Simulation summary

Formula; Space group; Theory; Remark; Result
Ag3InAl2Se6; I-4; PBEsol; -; volume 25.1 Å³ per atom
BeCN₂; No. 119; PET-OMat-S (machine-learned potential); without LO-TO splitting; highest zone-center phonon 2134 cm⁻¹
ScTaB₂; No. 38; SevenNet-l3i5 (machine-learned potential); -; lowest optical phonon at the zone centre (negative if imaginary) 197.5 cm⁻¹
Nb₄Rh₄Bi₃Sb; No. 215; r²SCAN+rVV10; -; volume 20.5 Å³ per atom